Simulation summary

crystal & case & theory & remark & mean bond length in cation layer 1 (counted from the surface, mean of both faces) [Å] & mean bond length in cation layer 2 (counted from the surface, mean of both faces) [Å] & mean bond length in cation layer 3 (counted from the surface, mean of both faces) [Å] \\
\hline
free-standing (100) slab of antipolar orthorhombic (Pbca) HfO$_{2}$ with 6 cation layers & indexed with a = 10.0 Å, b = 5.2 Å, c = 5.0 Å, 2 × (O → 2 F) per 26 Å² surface cell on each side & r2SCAN+rVV10 & not checked against measurements & 2.097 & 2.130 & 2.130 \\